crystal	case	functional	remark	coverage-induced shift of the transition-state energy from its clean-surface value, both relative to the gas phase [eV]
the reaction HCOOH* → COOH* + H* on Ru(0001) precovered with 1.3 dmbd per nm²	1.59 nm² cell, dmbd: 2,3-dimethylbutadiene	r2SCAN+rVV10//rev-vdW-DF2	the same calculation in rev-vdW-DF2 missed its lab check on clean surfaces' barriers; the clean surface's cell may differ in width	0.10
bond cleavage in CH3OH* to yield CH2OH* and H* on Ir(111) with an acetylacetonate adlayer of 1.9 ligands nm⁻²	1.61 nm² cell, acac: acetylacetonate	rev-vdW-DF2	this method missed its lab check on clean surfaces' barriers; the clean surface's cell may differ in width	-0.15